Compound  Symmetry  Case  Theory  Remark  Result
Sr₂SbBr  R3̄m  (112̄0) surface plane, 7.1 Å film  BEEF-vdW  -  IP 3.72 eV
Cu₂SiS₃  Fdd2  (010) surface plane, 16.5 Å film  HSE  -  average nearest-neighbour interatomic distance 2.166 Å; slab thickness between the outermost nuclei 15.52 Å; min. internuclear distance 2.060 Å
SbTeCl  P3m1  nanosheet, 2 layers  HISS+SOC  -  computed minimum direct band gap 0.942 eV; directionally averaged hole effective mass (harmonic mean) 1.155 m_e
In2Au6SnSb  Pmm2  -  PET-MAD-S 1.6 (machine-learned potential)  -  arithmetic mean of the Voigt and Reuss shear moduli 16.94 GPa; Hill-averaged Young's modulus 47.56 GPa; maximum zone-centre vibrational frequency of the computational cell 162.8 cm-1; ΔE_mix vs. Pmmn InAu₃Sn and Pmmn InAu₃Sb -1.255 meV per atom; isotropic Poisson ratio (VRH) 0.404; longitudinal wave velocity of the polycrystalline aggregate 2.857 km/s
Pt₃S₂Te₄  -  nanosheet  LDA  -  IP 4.94 eV
LaYInGa  P4mm  -  GGA-PBEsol  -  lowest optical-branch frequency at the BZ center (negative for an imaginary mode) 81.64 cm-1
Au₈Ag₃In₂  Cmmm  -  r²SCAN  -  cell volume per atom 20.0 Å³/atom
BeCu2I4  I-42m  (101) surface, 21.0 Å film  r²SCAN  -  surface energy per unit area 0.12 J m⁻²
Fe₂NiB  Pnma  (010) surface plane, 9.8 Å film  LDA  -  workfunction 3.71 eV
WCr₃Al₂C₂  P3m1  -  GGA-PBEsol  -  ΔHf -0.18 eV per atom
TlTaF₆  R3̄  neutral hydrogen in an interstitial position (Hᵢ), 32-atom cell  r²SCAN  -  total magnetization of the cell 1 Bohr magnetons; maximum site-projected spin moment 0.398 Bohr magnetons
WTi₇Si₅Ge₃  Pm  neutral titanium vacancy (V_Ti) (site 6 of 7), 32-atom cell, from the pure elements  r²SCAN  doubtful: it includes the strain energy of another functional's geometry  formation energy 2.13 eV